First-principles data

With r²SCAN, we obtain for the Al3 Ca1 N5 Si1(1 0 1) surface (space group P2_1) a surface energy of 1.84 J m⁻². With r²SCAN+rVV10, we obtain for O2 Sc2 Sn1 (space group I4/mmm) a volume of 16.9 Å^3/atom. Calculations on Ir1 Si1 Y1 (space group P2_13) with r²SCAN yield a density of 8.55 g cm⁻³, a signed distance to the hull of all other phases (positive above) of 63 meV atom⁻¹, an E_coh of 6.38 eV/atom and an electronic DOS g(EF) of 0.24 per eV per atom. Calculations on 1H-CaAlSi with r²SCAN yield a bulk elastic modulus of 61 GPa. Calculations on the Nb8 O1(3 1 1) surface (space group Fmmm) with r²SCAN yield a surface energy of 2.48 J m⁻². With r²SCAN, we obtain for Bi1 Mg2 O6 Ta1 (space group R3) a self-trapping energy of the hole polaron of 0.74 eV and a position of the hole polaron level relative to the valence band edge of 1.69 eV. Calculations on TaGe2 (tantalum digermanide) (space group Fddd) with r²SCAN yield a modulus of rigidity of 93 GPa and an elastic modulus of 233 GPa. Calculations on Cl5 La5 O12 Sr1 W2 (space group P-1) with r²SCAN+rVV10 yield a formation energy from the elements of -3.23 eV/atom.